Simulation summary

With HISS, we obtain for the nitrogen interstitial (N_i) in monoclinic O2Zr (net spin 0 μB at charge +1 and 1 μB at charge 0, in a metastable form at charge +1) (remark: a lower electronic state was found; one charge is never the lowest (negative U); one vibration describes it poorly; from an extrapolated curve; such values missed their lab check) a Huang Rhys factor (charge 0, from the geometry of charge +1) of 140.